Task: estimate the r²SCAN result for ordered Sn0.125Ge0.6875Si0.1875 (space group #6).
Answer: lattice constant a 7.051 Å, lattice constant b 4.060 Å and lattice constant c 13.45 Å

Task: estimate the evGW0@PBEsol result for P substituting for N in BaLaNO (space group Pmc21) (25% P).
Answer: calculated widest gap near the Fermi level 1.935 eV and calculated gap between filled and empty levels 1.935 eV